Computed values

HSE06 on r2SCAN geometries predicts that a Ga atom (bonded to 5 O and 1 H; to 6 O without the defect; 2.07 Å from the defect) at an O vacancy holding two H (charge 0; as two H on metals; the missing O was bonded to 3 Ga; nearest metals Ga at 2.0 Å, Ga at 2.1 Å, Ga at 2.5 Å, Ga at 3.4 Å and In at 3.5 Å) in amorphous indium gallium oxide with an atomic In:Ga ratio of 1:5 (remark: such values missed their lab check; a learned potential made the glass; the sign means little, as η is near 1) has a quadrupole coupling C_Q of ⁷¹Ga of 10.8 MHz. HSE06 on r2SCAN geometries predicts that a Ga atom (bonded to 4 O at 1.85 to 1.88 Å) in amorphous In-Ga-Zn-O (In:Ga:Zn = 1:4:1) (non-defective cell, melt-quench realization 6) (remark: such values missed their lab check; a learned potential made the glass) has a quadrupole coupling C_Q of ⁷¹Ga of 17.1 MHz. HSE06 on r2SCAN geometries gives a Ga atom (bonded to 4 O; 3.51 Å from the defect) at an O vacancy (charge +2; the missing O was bonded to 2 Ga and 1 Zn; nearest metals Zn at 1.9 Å, Ga at 1.9 Å, Ga at 3.0 Å, Zn at 3.3 Å and Ga at 3.5 Å) in amorphous gallium zinc oxide with an atomic Ga:Zn ratio of 2:1 (remark: such values missed their lab check; a learned potential made the glass; the sign means little, as η is near 1) a quadrupole coupling C_Q of ⁷¹Ga of 17.4 MHz. DFT (r2SCAN) predicts that a Ga atom (with a share of the trapped electrons; neighbours O at 1.92, 2.03, 2.10 and 2.14 Å; nearest metal Ga at 2.52 Å; 2.58 Å from the defect) at an O vacancy holding one H (charge -1; as H on metal; the missing O was bonded to 3 Ga; nearest metals Ga at 2.0 Å, Ga at 2.0 Å, Ga at 2.6 Å, Ga at 2.7 Å and Ga at 3.0 Å) in a-Ga<sub>2</sub>O<sub>3</sub> (remark: such values missed their lab check; a learned potential made the glass; metals trap two of the electrons; the sign means little, as η is near 1) has a quadrupole coupling C_Q of ⁷¹Ga of 26.4 MHz and a field-gradient asymmetry η of 0.87. HSE06 on r2SCAN geometries gives a Ga atom (bonded to 5 O; to 6 O without the defect; 3.31 Å from the defect) at an O vacancy with one H 2.1 Å away (charge -1; as H on metal; the missing O was bonded to 3 Ga; the metals nearest to the vacant site are Ga at 1.5 Å, Ga at 1.6 Å, Ga at 2.1 Å, Ga at 3.2 Å and Zn at 3.3 Å) in amorphous Ga-Zn oxide (Ga:Zn = 5:1) (remark: such values missed their lab check; a learned potential made the glass; metals trap two of the electrons) a quadrupole coupling C_Q of ⁷¹Ga of 27.0 MHz. HSE06 on r2SCAN geometries gives a Ga atom (bonded to 6 O at 1.95 to 2.05 Å) in amorphous indium gallium oxide with an atomic In:Ga ratio of 1:2 (non-defective cell, melt-quench realization 4) (remark: such values missed their lab check; a learned potential made the glass) a quadrupole coupling C_Q of ⁷¹Ga of 10.4 MHz. HSE06 on r2SCAN geometries predicts that a Ga atom (bonded to 5 O; 3.78 Å from the defect) at interstitial H (charge +1; as a hydroxyl; nearest metals Ga at 2.4 Å, In at 2.6 Å, Ga at 2.7 Å, In at 2.7 Å and Ga at 2.8 Å) in amorphous In-Ga oxide (In:Ga = 2:1) (remark: such values missed their lab check; a learned potential made the glass) has a quadrupole coupling C_Q of ⁷¹Ga of 8.4 MHz. LAK on r2SCAN geometries predicts that a Ga atom (bonded to 4 O; 3.68 Å from the defect) at an O vacancy (charge +2; the missing O was bonded to 2 Ga and 1 Zn; nearest metals Ga at 1.6 Å, Ga at 2.0 Å, Zn at 2.0 Å, Zn at 3.0 Å and Zn at 3.4 Å) in amorphous gallium zinc oxide with an atomic Ga:Zn ratio of 1:1 (remark: such values missed their lab check; a learned potential made the glass; includes a lasting rearrangement of the glass) has a quadrupole coupling C_Q of ⁷¹Ga of 11.5 MHz. LAK on r2SCAN geometries predicts that a Ga atom (bonded to 5 O; 2.83 Å from the defect) at interstitial H (charge +1; as a hydroxyl; nearest metals Ga at 2.4 Å, In at 2.5 Å, Ga at 2.5 Å, Ga at 2.8 Å and Ga at 3.0 Å) in amorphous In-Ga-Zn oxide (In:Ga:Zn = 2:3:1) (remark: such values missed their lab check; a learned potential made the glass; includes a lasting rearrangement of the glass) has a quadrupole coupling C_Q of ⁷¹Ga of -6.7 MHz.